r2SCAN+rVV10 on rescaled r2SCAN geometries run on IrSi (iridium monosilicide) (space group Pnma), P interstitial defect, host Si forced off its site and replaced there by P, exposed to 1 bar PH₃ + 1 bar H₂, compound formation suppressed (remark: not checked against measurements; the lowest interstitial has a host atom off its site, which may take a high barrier to reach; in the undisturbed crystal it would dissolve less, bind to vacancies more strongly and perhaps move faster) finished: log10 of the solubility in P atoms per host atom (100 °C) = -23.3, log10 of the solubility in P atoms per host atom (400 °C) = -12.5, log10 of the solubility in P atoms per host atom (800 °C) = -7.3
RPBE on rescaled r2SCAN geometries run on WC (tungsten monocarbide) (space group P-6m2), P interstitial defect, host C forced off its site and replaced there by P, exposed to 1 bar PH₃ + 1 bar H₂, compound formation suppressed (remark: not checked against measurements; the small cell strains the interstitial, raising its energy) finished: log10 of the solubility in P atoms per host atom (100 °C) = -78.4, log10 of the solubility in P atoms per host atom (400 °C) = -43.1, log10 of the solubility in P atoms per host atom (800 °C) = -26.7
r²SCAN run on Pt (space group Fm-3m), interstitial P, under 1 bar of P2, if no compound forms (remark: not checked against measurements; run without spin, though r2SCAN would give the crystal moments; beyond the dilute limit, so only a formal value) finished: log10 of the solubility in P atoms per host atom (100 °C) = 0.6, log10 of the solubility in P atoms per host atom (400 °C) = -1.9